[hybrid DFT (HSE06)] LiSr2TcH6 (space group Fm-3m): computed smallest direct band-gap energy Eg,dir = 3.02 eV
[hybrid DFT (HSE06)] hexagonal MoTeSe (space group P-6m2): computed smallest direct band-gap energy Eg,dir = 0.93 eV
[DFT (r2SCAN)] cubic Ba2TiSnO6 (space group Fm-3m): computed smallest direct band-gap energy Eg,dir = 3.46 eV
[DFT (r2SCAN)] rhombohedral KSr3BiO6 (space group R-3c): computed smallest direct band-gap energy Eg,dir = 2.34 eV
[hybrid DFT (HSE06)] orthorhombic TlTaWO6 (space group Imma): computed smallest direct band-gap energy Eg,dir = 4.36 eV
[hybrid DFT (HSE06)] SnBrCl (space group Pnma): computed smallest direct band-gap energy Eg,dir = 3.40 eV
[DFT (r2SCAN)] tetragonal CsNaZrO3 (space group I4mm): computed smallest direct band-gap energy Eg,dir = 4.65 eV
[DFT (r2SCAN)] monoclinic Si2B3ON5 (space group Cm): computed smallest direct band-gap energy Eg,dir = 4.87 eV
[hybrid DFT (HSE06)] orthorhombic Na3Sm2(BO3)3 (space group Ima2) (remark: 4f levels left out): computed smallest direct band-gap energy Eg,dir = 5.65 eV
[hybrid DFT (HSE06)] tetragonal SiSe2 (space group I-42d): computed smallest direct band-gap energy Eg,dir = 3.33 eV
[hybrid DFT (HSE06)] hexagonal BaSrO2 (space group P6_3/mmc): computed smallest direct band-gap energy Eg,dir = 4.37 eV, mass density = 5.71 g/cc, E_compound − E_competing phases = 20 meV per atom
[DFT (r2SCAN)] tetragonal BiPaO4 (space group P4/mmm): computed smallest direct band-gap energy Eg,dir = 2.14 eV